Computed values

- CuPt3Ca3 in Cmcm: DFT-r2SCAN worst-axis resistivity scaling figure of merit ρ_0 × λ 25.9 ×10⁻¹⁶ Ω m²